Compound & Symmetry & Functional & Result \\
\hline
CuCdGe$_2$O$_6$ & C2/c & r²SCAN+U & Cu magnetic moment 0.71 Bohr magnetons \\
Mg$_2$RuGa$_3$ & P6$_3$/mmc & r2SCAN & Ru magnetic moment 0.29 Bohr magnetons \\